Computed values

Crystal & Symmetry & Method & Result \\
\hline
HfCo$_2$SiB & I4mm & DFT-r2SCAN & electrons per atom (filled shells, B 2p) 2.7; band centre from the Fermi level (filled shells, B 2p) -4.07 eV \\
nickel molybdate & P2$_1$/c & r2SCAN+U & electrons per atom (filled shells, Ni 3d) 8.1; band centre from the valence band top (filled shells, Ni 3d) -2.35 eV; electrons per atom (filled shells, Mo 4d) 3.4; band centre from the valence band top (filled shells, Mo 4d) -4.02 eV; electrons per atom (filled shells, O 2p) 4.8; band centre from the valence band top (filled shells, O 2p) -2.59 eV \\
ZnIrTeO$_6$ & P$\bar{3}$1c & DFT-r2SCAN & electrons per atom (filled shells, Te 5p) 1.3; band centre from the valence band top (filled shells, Te 5p) -7.02 eV; electrons per atom (filled shells, O 2p) 5.0; band centre from the valence band top (filled shells, O 2p) -4.40 eV \\
C$_{11}$H$_6$Li$_2$N$_6$O & Ima2 & r2SCAN+rVV10 & electrons per atom (filled shells, H 1s) 0.6; band centre from the valence band top (filled shells, H 1s) -5.24 eV \\
BaZr$_3$O$_4$F$_6$ & Fm$\bar{3}$m & DFT-r2SCAN & electrons per atom (filled shells, F 2p) 5.6; band centre from the valence band top (filled shells, F 2p) -3.39 eV \\
Al(NH$_3$)$_2$I$_3$ & C2/m & r2SCAN+rVV10 & electrons per atom (filled shells, Al 3p) 1.3; band centre from the valence band top (filled shells, Al 3p) -5.12 eV; electrons per atom (filled shells, N 2p) 4.3; band centre from the valence band top (filled shells, N 2p) -7.34 eV; electrons per atom (filled shells, H 1s) 0.5; band centre from the valence band top (filled shells, H 1s) -8.08 eV \\
Ba$_3$GaSb & C2/m & r2SCAN+rVV10 & electrons per atom (filled shells, Ba 5p) 6.0; band centre from the Fermi level (filled shells, Ba 5p) -14.33 eV; electrons per atom (filled shells, Ga 4s) 1.5; band centre from the Fermi level (filled shells, Ga 4s) -5.58 eV; electrons per atom (filled shells, Ga 4p) 2.9; electrons per atom (filled shells, Sb 5s) 1.8 \\
CuGaBr$_4$ & P$\bar{4}$2c & r2SCAN+rVV10 & electrons per atom (filled shells, Cu 3d) 9.9; band centre from the valence band top (filled shells, Cu 3d) -0.60 eV; electrons per atom (filled shells, Ga 4s) 1.0; band centre from the valence band top (filled shells, Ga 4s) -8.56 eV; electrons per atom (filled shells, Ga 4p) 1.6; electrons per atom (filled shells, Br 4p) 5.3 \\
C$_8$H$_{10}$N$_4$NiO$_6$S$_2$ & P$\bar{1}$ & r2SCAN+rVV10 & electrons per atom (filled shells, N 2p) 3.6; band centre from the valence band top (filled shells, N 2p) -6.73 eV; electrons per atom (filled shells, H 1s) 0.5; band centre from the valence band top (filled shells, H 1s) -7.85 eV; electrons per atom (filled shells, S 3p) 4.4; band centre from the valence band top (filled shells, S 3p) -1.99 eV \\
Ta$_4$Nb$_2$Fe$_7$ & R$\bar{3}$m & DFT-r2SCAN & electrons per atom (filled shells, Ta 5d) 4.1; band centre from the Fermi level (filled shells, Ta 5d) -2.30 eV; electrons per atom (filled shells, Nb 4d) 4.4; band centre from the Fermi level (filled shells, Nb 4d) -2.19 eV; electrons per atom (filled shells, Fe 3d) 6.7; band centre from the Fermi level (filled shells, Fe 3d) -2.57 eV \\
TbPdSb & P6$_3$/mmc & DFT-r2SCAN & electrons per atom (filled shells, Sb 5p) 3.8; band centre from the Fermi level (filled shells, Sb 5p) -3.57 eV \\
Y$_2$RuPt$_3$Al$_4$ & P$\bar{4}$m2 & DFT-r2SCAN & electrons per atom (filled shells, Y 4d) 1.9; band centre from the Fermi level (filled shells, Y 4d) -2.68 eV; electrons per atom (filled shells, Ru 4d) 7.6; band centre from the Fermi level (filled shells, Ru 4d) -2.05 eV; electrons per atom (filled shells, Pt 5d) 9.0; band centre from the Fermi level (filled shells, Pt 5d) -4.08 eV \\
WFePt$_2$ & Pmmm & DFT-r2SCAN & electrons per atom (filled shells, W 5d) 5.0; band centre from the Fermi level (filled shells, W 5d) -3.43 eV; electrons per atom (filled shells, Fe 3d) 6.6; band centre from the Fermi level (filled shells, Fe 3d) -3.41 eV; electrons per atom (filled shells, Pt 5d) 8.9; band centre from the Fermi level (filled shells, Pt 5d) -4.55 eV \\
Mg$_5$Rh$_2$ZnIn$_2$ & P4/mbm & DFT-r2SCAN & electrons per atom (filled shells, In 5p) 2.9; band centre from the Fermi level (filled shells, In 5p) -2.84 eV \\
TiGeO$_4$ & P2$_1$/c & DFT-r2SCAN & electrons per atom (filled shells, O 2p) 4.9; band centre from the valence band top (filled shells, O 2p) -3.07 eV \\
Sr3CoFe2O9 & C2/m & r2SCAN+U & electrons per atom (filled shells, Co 3d) 6.8; band centre from the Fermi level (filled shells, Co 3d) -5.20 eV; electrons per atom (filled shells, Fe 3d) 5.6; band centre from the Fermi level (filled shells, Fe 3d) -6.03 eV; electrons per atom (filled shells, O 2p) 5.1; band centre from the Fermi level (filled shells, O 2p) -2.68 eV \\
Y$_4$MgZnAl$_2$ & R$\bar{3}$m & DFT-r2SCAN & electrons per atom (filled shells, Y 4d) 2.3; band centre from the Fermi level (filled shells, Y 4d) -1.65 eV; electrons per atom (filled shells, Zn 3d) 9.9; band centre from the Fermi level (filled shells, Zn 3d) -7.26 eV; electrons per atom (filled shells, Al 3p) 2.6; band centre from the Fermi level (filled shells, Al 3p) -1.77 eV \\
Sr$_2$RhPd$_4$Sb$_3$ & P$\bar{4}$m2 & DFT-r2SCAN & electrons per atom (filled shells, Sb 5p) 3.7; band centre from the Fermi level (filled shells, Sb 5p) -3.41 eV \\
GaGeO$_3$ & P$\bar{3}$1m & DFT-r2SCAN & electrons per atom (filled shells, Ge 4p) 1.3; band centre from the valence band top (filled shells, Ge 4p) -4.03 eV; electrons per atom (filled shells, O 2p) 5.0; band centre from the valence band top (filled shells, O 2p) -2.93 eV \\
BaNi$_3$Si$_2$ & P6$_3$/mmc & DFT-r2SCAN & electrons per atom (filled shells, Ba 5p) 6.0; band centre from the Fermi level (filled shells, Ba 5p) -13.72 eV; electrons per atom (filled shells, Ni 3d) 8.9; band centre from the Fermi level (filled shells, Ni 3d) -2.18 eV; electrons per atom (filled shells, Si 3p) 3.3; band centre from the Fermi level (filled shells, Si 3p) -3.51 eV \\
Ca2Rh5Ga2Sn & P4/mbm & DFT-r2SCAN & electrons per atom (filled shells, Rh 4d) 8.6; band centre from the Fermi level (filled shells, Rh 4d) -2.26 eV; electrons per atom (filled shells, Ga 4s) 1.2; band centre from the Fermi level (filled shells, Ga 4s) -7.26 eV; electrons per atom (filled shells, Ga 4p) 2.2; band centre from the Fermi level (filled shells, Ga 4p) -3.31 eV \\
La$_5$GeSe$_4$ & I4/m & r2SCAN+rVV10 & electrons per atom (filled shells, La 5d) 2.0; electrons per atom (filled shells, La 4f) 0.2; band centre from the Fermi level (filled shells, La 4f) -2.26 eV; electrons per atom (filled shells, Ge 4s) 1.3; band centre from the Fermi level (filled shells, Ge 4s) -7.88 eV; electrons per atom (filled shells, Ge 4p) 3.0 \\
V$_2$NiPt$_6$ & Fmmm & DFT-r2SCAN & electrons per atom (filled shells, V 3d) 3.8; band centre from the Fermi level (filled shells, V 3d) -2.63 eV; electrons per atom (filled shells, Ni 3d) 8.8; band centre from the Fermi level (filled shells, Ni 3d) -1.97 eV; electrons per atom (filled shells, Pt 5d) 8.9; band centre from the Fermi level (filled shells, Pt 5d) -3.86 eV \\
Mg$_2$FeTeO$_6$ & P1 & r2SCAN+U & electrons per atom (filled shells, Fe 3d) 6.2; band centre from the valence band top (filled shells, Fe 3d) -3.35 eV; electrons per atom (filled shells, Te 5s) 0.7; band centre from the valence band top (filled shells, Te 5s) -10.99 eV; electrons per atom (filled shells, Te 5p) 1.2; band centre from the valence band top (filled shells, Te 5p) -7.02 eV \\